Calculated properties

Task: estimate the LAK on r2SCAN geometries result for an O atom (neighbours Ga at 1.93 Å (which has 4 O), Ga at 1.99 Å (5 O), Zn at 2.11 Å (5 O), In at 2.17 Å (3 O); 3.02 Å from the defect) at an O vacancy holding one H (charge 0; as H on metal; the missing O was bonded to 1 In and 3 Zn; nearest metals In at 1.6 Å, Zn at 2.2 Å, Zn at 2.3 Å, Zn at 3.0 Å and In at 3.2 Å) in amorphous InGaZnO4 (remark: not checked against measurements; a learned potential made the glass; it may ionize in a larger cell; this form is never the stable one in HSE06).
Answer: isotropic ¹⁷O hyperfine coupling -43.6 MHz, principal ¹⁷O hyperfine value (smallest in size) -35.7 MHz, principal ¹⁷O hyperfine value (middle in size) -35.9 MHz and principal ¹⁷O hyperfine value (largest in size) -59.1 MHz